Computed values

RPBE predicts that H2S adsorbed on bare Ru(0001) (coverage 0.99 per nm², reacted: split into S (on Ru) and 2 × H (on Ru), 2 S-H bonds opened) (remark: the same calculation in r2SCAN+rVV10 missed its lab check; other products may be lower) has a reactive adsorption energy from the gas (negative if exothermic) of -3.08 eV.